Calculated properties

| compound | symmetry | case | method | absorption edge at α = 10 μm⁻¹ [eV] | optical reflectivity at a wavelength of 589 nm [%] | refractive index n (λ = 589 nm) | absorption index k at 589 nm | refractive index n (λ = 193 nm) | absorption index k at 193 nm | experimental value |
|---|---|---|---|---|---|---|---|---|---|---|
| orthorhombic silver tetrathioarsenate | Pmn2_1 | - | mTASK | 2.345 | 22.44 | 2.768 | 0.277 | 1.968 | 0.920 | - |
| cubic ZrAuIn | F-43m | - | HSE06 | 1.279 | 53.43 | 5.161 | 2.525 | 1.529 | 2.410 | - |
| trigonal carborundum | P3m1 | - | LAK | 5.511 | 18.77 | 2.529 | 0.000 | 3.767 | 0.715 | SiC (phase not stated): refractive index 2.65 (visible) |
| orthorhombic Li2CdGeO4 | Pmn2_1 | Hg_Cd, on 1 of 4 sublattice sites | PBEsol | 3.194 | 13.33 | 2.150 | 0.011 | 1.970 | 0.497 | - |
| monoclinic ordered Bi2Si0.5Ge0.5O5 | Cm | - | HSE06 | 5.276 | 13.39 | 2.154 | 0.000 | 2.609 | 1.266 | - |
| rhombohedral Ge3AsO4F3 | R3 | - | HSE06 | 5.233 | 8.722 | 1.838 | 0.000 | 2.090 | 1.137 | - |
| monoclinic zirconium(IV) molybdate | C2/m | - | evGW0@r2SCAN | 5.265 | 11.73 | 2.042 | 0.000 | 2.656 | 1.445 | - |
| orthorhombic silicon monophosphide | Pnnm | - | PBEsol | 1.575 | 43.38 | 4.445 | 1.324 | 1.344 | 2.640 | - |